We ran HISS on H interstitial (H_i) near the interface, o-Hf$_{0.5}$Zr$_{0.5}$O$_2$(100) on a-Al$_2$O$_3$ (site in a-Al$_2$O$_3$ at 2.1 Å from interface no. 2, bound to 1 O in the +1 state and to 1 Al in the -1 state) (remark: one site in one model; the same calculation in HSE06 missed its lab check) and found that its E(+1/-1) − E$_v$, orthorhombic Hf$_{0.5}$Zr$_{0.5}$O$_2$ is 4.60 eV. We ran DFT (r2SCAN) on a V_O–S pair near the orthorhombic Hf$_{0.5}$Zr$_{0.5}$O$_2$(100)/amorphous SiO$_2$ heterointerface (in o-Hf$_{0.5}$Zr$_{0.5}$O$_2$, 0.3 Å away from interface 1) (remark: one site in one model; the same calculation in HSE06 missed its lab check) and found that its E(+2/0) − E$_v$, orthorhombic Hf$_{0.5}$Zr$_{0.5}$O$_2$ is 1.78 eV.